PET-MAD-S 1.6 (machine-learned potential) predicts that Nb4Se3S5 in P3m1 (remark: doubtful: it includes the strain energy of another functional's geometry) has an energy per atom referenced to the Cm-ordered phase with 58% unlike pairs of 0.209 meV atom⁻¹.

DFT (LDA) gives C16H16N2S4 in P-1 (at 2 GPa) a calculated band-gap energy of 1.55 eV.